DFT results

C16H18Br2N2NiO2S4 [P-1] by r2SCAN+rVV10 → mean Bader basin volume (N) 11.9 Å³, mean Bader basin volume (H) 6.6 Å³, mean Bader basin volume (Ni) 10.1 Å³, mean Bader basin volume (C) 9.9 Å³, mean Bader basin volume (O) 12.9 Å³, mean Bader basin volume (S) 28.7 Å³
SrCuAl3 [I4mm, No. 107] by DFT-r2SCAN → mean Bader basin volume (Sr) 18.7 Å³, mean Bader basin volume (Cu) 26.2 Å³, mean Bader basin volume (Al) 18.8 Å³
K2MgPb [Cmcm, No. 63] by DFT-r2SCAN → mean Bader basin volume (K) 27.4 Å³, mean Bader basin volume (Mg) 22.4 Å³, mean Bader basin volume (Pb) 82.8 Å³
ordered Mg0.25Hg0.75Te [Pmn2_1, No. 31] by r2SCAN+rVV10 → mean Bader basin volume (Mg) 7.7 Å³, mean Bader basin volume (Hg) 29.6 Å³, mean Bader basin volume (Te) 44.5 Å³
NbIn2 [P4/mmm, No. 123] by DFT-r2SCAN → mean Bader basin volume (Nb) 18.5 Å³, mean Bader basin volume (In) 23.2 Å³
Na2Pd3In [R-3m] by DFT-r2SCAN → mean Bader basin volume (Na) 9.3 Å³, mean Bader basin volume (Pd) 24.8 Å³, mean Bader basin volume (In) 22.1 Å³
Ca2Pd2Ge3 [Cmcm, No. 63] by DFT-r2SCAN → mean Bader basin volume (Ca) 13.4 Å³, mean Bader basin volume (Pd) 20.8 Å³, mean Bader basin volume (Ge) 23.0 Å³
La6FeIn2 [I4/mmm] by DFT-r2SCAN → mean Bader basin volume (La) 28.8 Å³, mean Bader basin volume (Fe) 19.6 Å³, mean Bader basin volume (In) 46.2 Å³
NaFeAmWO6 [P2_1, No. 4] by r2SCAN+U → mean Bader basin volume (Na) 8.3 Å³, mean Bader basin volume (Fe) 9.3 Å³, mean Bader basin volume (Am) 16.4 Å³, mean Bader basin volume (W) 8.7 Å³, mean Bader basin volume (O) 12.9 Å³
NiAs-type PdTe by DFT-r2SCAN → mean Bader basin volume (Pd) 17.8 Å³, mean Bader basin volume (Te) 25.7 Å³
K2Tl2Te2Se [C2/m, No. 12] by r2SCAN+rVV10 → mean Bader basin volume (K) 23.5 Å³, mean Bader basin volume (Tl) 33.1 Å³, mean Bader basin volume (Te) 51.3 Å³, mean Bader basin volume (Se) 40.6 Å³
Ti5Ru3 [P4/mmm, No. 123] by DFT-r2SCAN → mean Bader basin volume (Ti) 11.3 Å³, mean Bader basin volume (Ru) 20.9 Å³
C8H10BaN4O8 [P-1, No. 2] by r2SCAN+rVV10 → mean Bader basin volume (Ba) 24.5 Å³, mean Bader basin volume (C) 6.7 Å³, mean Bader basin volume (O) 16.7 Å³, mean Bader basin volume (N) 13.3 Å³, mean Bader basin volume (H) 2.8 Å³
Ta4Nb5In [P4/mmm] by DFT-r2SCAN → mean Bader basin volume (Ta) 18.9 Å³, mean Bader basin volume (Nb) 17.4 Å³, mean Bader basin volume (In) 21.1 Å³
BaMg3Pd [Pm-3m, No. 221] by DFT-r2SCAN → mean Bader basin volume (Ba) 33.3 Å³, mean Bader basin volume (Mg) 13.8 Å³, mean Bader basin volume (Pd) 63.4 Å³
BaPd4CuSb2 [R-3m] by DFT-r2SCAN → mean Bader basin volume (Ba) 28.1 Å³, mean Bader basin volume (Pd) 20.1 Å³, mean Bader basin volume (Cu) 11.3 Å³, mean Bader basin volume (Sb) 23.0 Å³